DFT (PBEsol) gives neutral antisite magnesium on the platinum sublattice (next to 4 Mo and 8 Pt) in Mg-Mo-Pt compound MgMoPt<sub>6</sub> [P4/mmm, tetragonal] (32-atom supercell) an electronic DOS in a window of about ±0.4 eV centered on the Fermi energy of 0.614 states/eV per atom.